Computed values

Calculations on Hf2NZn (P63/mmc, No. 194) with SG4 yield a V/N of 15 Å3/atom.
With rev-vdW-DF2, we obtain for N (Immm) (remark: doubtful: two programs disagree under rev-vdW-DF2) a V/N of 22 Å3/atom.
With PET-OMAD-S (machine-learned potential), we obtain for AlH5Tl2 (P4/mmm, No. 123) a stiffness matrix element C44 of 12.27 GPa, a Poisson's ratio νH in the Hill approximation of 0.276, a longitudinal wave speed cL in a polycrystal of 2.833 km s⁻¹, a speed of sound (shear waves, polycrystal) of 1.575 km s⁻¹ and a Debye temperature from elastic constants of 213.3 K.
Calculations on Ca2F2S (P-3m1, No. 164) (sheared by +4.5% between the [0001] and [1-100] axes) with GGA-PBEsol (remark: without LO-TO splitting) yield a highest optical phonon frequency at Γ of 330 cm⁻¹.
With HSE06, we obtain for LaNiTi2 (P4/mmm, No. 123) a calculated bandgap energy of 0.0 eV.
With PET-OMAD-S (machine-learned potential), we obtain for Mg2Ga3AlO8 (R3m) (-1.5% biaxial strain in the (0001) plane) a V/N of 10 Å3/atom.
With MACE-MPA-0 (machine-learned potential), we obtain for Cd2Mg5Te7 (R3m, No. 160) a stiffness matrix element C44 of 10.00 GPa, a Poisson's ratio νH in the Hill approximation of 0.344, a longitudinal wave speed cL in a polycrystal of 3.422 km s⁻¹, a speed of sound (shear waves, polycrystal) of 1.670 km s⁻¹ and a Debye temperature from elastic constants of 170.6 K.
With HSE06, we obtain for CoScZn (Imma, No. 74) an E_form of -0.1 eV atom⁻¹.
With HSE06, we obtain for full-Heusler Co2MnSn (ε_biax = -1.5% in the (001) plane) (remark: doubtful) a frequency of the lowest Γ-point optical mode (negative values denote imaginary frequencies) of 149.2 cm⁻¹.
Calculations on Co2NiRuSi8 (P4/mmm, No. 123) (ε_biax = +3% in the (001) plane) with r²SCAN yield a V/N of 13 Å3/atom.
Calculations on AgHfO5P (C2/c, No. 15) with r²SCAN yield an incompressibility of 102 GPa.
With r²SCAN, we obtain for BaGeF4 (P4/mmm) a CBM effective mass of 0.57 m_0.